First-principles data

Within r2SCAN+rVV10, Sr₂GeSe₂S₂ in #11 is found to have a shear modulus of 20.4 GPa, a Young's modulus of 52.1 GPa, a Poisson ratio of 0.28, a density of 4.26 g/cm³, a hydrostatic bulk modulus of 38.9 GPa and a universal anisotropy index of 0.89.
Within r2SCAN+U+rVV10, FeNiCl₅ in #15 is found to have a magnetic moment of 0.4 μB per atom.
Within r2SCAN+rVV10, AgSbSeS in R3m is found to have an electron density of states mass of 9.1 m_e, an effective density of conduction states at 300 K of 6.9e+20 per cm³, a distance to the next conduction band of 0.00 eV, a hole mass of 0.33 m_e, a hole density of states mass of 2.2 m_e and an effective density of valence states at 300 K of 8e+19 per cm³.
Within r²SCAN, AlV in #11 is found to have a quadrupole coupling size (Al) of 3.94 MHz and a highest NQR line (Al) of 1.10 MHz.
Cd(H₂PO₃)₂·H₂O in #2 was studied in r2SCAN+rVV10, where its electrons per atom (filled shells, O 2p) equals 5.1 and its band centre from the valence band top (filled shells, O 2p) equals -2.70 eV.
IrPtNiO₆ in #163 was studied in r2SCAN+U, where its plasma frequency equals 0.73 eV, its rms Fermi velocity equals 1.43 ×10⁵ m/s, its resistivity times mean free path equals 138 ×10⁻¹⁶ Ω m², its lowest plasma frequency equals 0.64 eV, its highest plasma frequency equals 0.78 eV and its resistivity times mean free path along best axis equals 126 ×10⁻¹⁶ Ω m².
Within r2SCAN+rVV10, CH2ClI in Pna21 is found to have a mean Bader basin volume (C) of 10.0 Å³, a mean Bader basin volume (H) of 5.4 Å³, a mean Bader basin volume (I) of 47.2 Å³ and a mean Bader basin volume (Cl) of 28.1 Å³.
Within r²SCAN, Ti4InAlC2 in P-6m2 is found to have a resistivity times mean free path along worst axis of 79.1 ×10⁻¹⁶ Ω m².